DFT results

Calculations on a sheet of brucite-type H2ZnO2 (2 monolayers) with PBE+D3(BJ) yield an electron affinity of 1.54 eV.
Calculations on an O_N center (next to 3 In and 3 Sc) in GaIn2Sc2N5 (space group R3m, no. 160) (1 out of 20) with r²SCAN yield a substitution energy of -2.44 eV.